DFT (PBE) gives MnB4 in P21/c a net magnetic moment of 0.0 μB/atom.
r2SCAN+rVV10 predicts that B4 Nb1 S2 Ta3 in P3m1, trigonal has a net magnetic moment of 0.1 μB/atom.
DFT (PBE) gives Fe2 Rh1 Si1 in F-43m, cubic a net magnetic moment of 1.2 μB/atom.
DFT (r2SCAN) gives In1 Pd2 Tm2 in P4/mbm, tetragonal (remark: 4f moments left out) a net magnetic moment of 0.0 μB/atom.
r2SCAN+U gives Al3 O6 V1 in R3, rhombohedral a net magnetic moment of 0.0 μB/atom.
r2SCAN+rVV10 gives cesium tetrabromocadmate in Pnma, orthorhombic a net magnetic moment of 0.0 μB/atom.
DFT (r2SCAN) predicts that Ge2 Y1 in P6/mmm, hexagonal has a net magnetic moment of 0.0 μB/atom.
DFT (PBE) predicts that Ag1 Mg1 Tb1 in P-62m, hexagonal (remark: 4f moments left out) has a net magnetic moment of 0.0 μB/atom.
r2SCAN+rVV10 gives Ag1 I4 Na2 in Cm, monoclinic a net magnetic moment of 0.0 μB/atom.
DFT (r2SCAN) predicts that orthorhombic dichromium boride has a net magnetic moment of 0.0 μB/atom.
r2SCAN+U predicts that Mn2VO4 in Imma has a net magnetic moment of 0.0 μB/atom.
DFT (PBE) gives La4SbO4I in Cmmm a net magnetic moment of 0.0 μB/atom.
DFT (PBE) gives lead selenide in I213, cubic a net magnetic moment of 0.0 μB/atom.
DFT (r2SCAN) predicts that Cu1 Mg1 Na1 Te2 in R3m, rhombohedral has a net magnetic moment of 0.0 μB/atom.
DFT (r2SCAN) predicts that Ag1 F1 Sr1 Te1 in P4/nmm, tetragonal has a net magnetic moment of 0.0 μB/atom.
r2SCAN+U gives Cr3 O12 Ti1 V2 in P1, triclinic a net magnetic moment of 0.4 μB/atom.
DFT (PBE) predicts that Ca1 Ge1 Hf1 O5 in C2/c, monoclinic has a net magnetic moment of 0.0 μB/atom.
DFT (r2SCAN) predicts that Bi1 O6 Sc1 Sr2 in P21/c, monoclinic has a net magnetic moment of 0.0 μB/atom.
DFT (PBE) gives selenium in P-3m1, trigonal a net magnetic moment of 0.0 μB/atom.
HSEsol predicts that Ba5 S15 Ta4 in P63/mmc, hexagonal has a net magnetic moment of 0.0 μB/atom.
r2SCANh predicts that F4 K2 Mn1 O1 in P4/mmm, tetragonal has a net magnetic moment of 0.0 μB/atom.
DFT (PBE) predicts that B6 Cr2 Ho1 in Immm, orthorhombic (remark: 4f moments left out) has a net magnetic moment of 0.0 μB/atom.
r2SCAN+D4 gives As1 Bi2 Ir3 S3 in C2, monoclinic a net magnetic moment of 0.0 μB/atom.
DFT (r2SCAN) gives Er1 O3 Rb3 in C2/m, monoclinic (remark: 4f moments left out) a net magnetic moment of 0.0 μB/atom.
DFT (r2SCAN) predicts that Ag1 Co1 Cs1 F5 in C2/c, monoclinic has a net magnetic moment of 0.0 μB/atom.
r2SCAN+rVV10 predicts that F2 In1 O4 Re1 in P1, triclinic has a net magnetic moment of 0.0 μB/atom.
DFT (r2SCAN) gives CsKRuO4 in C2 a net magnetic moment of 0.0 μB/atom.
DFT (r2SCAN) predicts that α-dicalcium silicate in P-3m1, trigonal has a net magnetic moment of 0.0 μB/atom.
r2SCAN+D4 predicts that Cl2 Ga1 H1 in C2/c, monoclinic has a net magnetic moment of 0.0 μB/atom.
r2SCAN+rVV10 gives silver hexachloroplatinate in Fm-3m, cubic a net magnetic moment of 0.0 μB/atom.
DFT (r2SCAN) gives BiF3 in P63/m a net magnetic moment of 0.0 μB/atom.
DFT (r2SCAN) predicts that As1 Cs1 O3 in Cmc21, orthorhombic has a net magnetic moment of 0.0 μB/atom.